Simulation summary

Crystal & Symmetry & System & Functional & Result \\
\hline
D019 MoRh$_{3}$ & No. 194 & temperature: 600 K & r²SCAN & frequency below which heat is carried (50%) 142 cm-1; frequency below which heat is carried (90%) 195 cm-1 \\
C4H14Cl2NO8Sm & P21 & - & r2SCAN and r2SCAN+rVV10 & static permittivity 6 \\
AgSiBO4 & I-4 & at 600 K & r²SCAN & lattice thermal conductivity within one 100 nm grain (a) 3.7 W/(m K); lattice thermal conductivity within one 100 nm grain (b) 3.7 W/(m K); lattice thermal conductivity within one 100 nm grain (c) 3.1 W/(m K) \\
SrAlSiN$_{3}$ & No. 4 & - & r²SCAN & mean on site force constant (Sr) 123 N/m; mean on site force constant (Al) 361 N/m; mean on site force constant (Si) 536 N/m; mean on site force constant (N) 329 N/m \\